Calculated properties

- Cl1 Sb1 Sr4 Te2 in I4/mmm, tetragonal, +2.4% biaxial strain in the (100) plane: r2SCAN cell parameter along the c axis 13.69 Å, density ρ 4.175 g cm⁻³, avg. NN distance rNN 3.270 Å, shortest Sr–X distance (X in the first shell) 3.253 Å, maximum distance from Sr to its first-shell neighbors 3.592 Å, (100) out-of-plane strain -0.677 %
- Cr1 F6 Ge1 In1 in P3, trigonal, +0.75% uniaxial strain along [11-20]: rVV10 (remark: doubtful) cell parameter along the c axis 5.210 Å, shortest Ge–X distance (X in the first shell) 2.030 Å, maximum distance from Ge to its first-shell neighbors 2.036 Å
- ZrNbSb in I4/mmm, -1% biaxial strain in the (100) plane: r2SCAN cell parameter along the c axis 14.84 Å, density ρ 8.030 g cm⁻³, avg. NN distance rNN 2.908 Å, shortest Sb–X distance (X in the first shell) 2.898 Å, maximum distance from Sb to its first-shell neighbors 2.945 Å, (100) out-of-plane strain 1.491 %
- Ba2ScBiO6 in R-3, -2% biaxial strain in the (0001) plane: PBEsol (remark: doubtful: the cell's symmetry or starting geometry may have kept it from a lower structure) cell parameter along the c axis 14.65 Å, shortest Bi–X distance (X in the first shell) 2.078 Å, maximum distance from Bi to its first-shell neighbors 2.078 Å, (0001) out-of-plane strain 1.544 %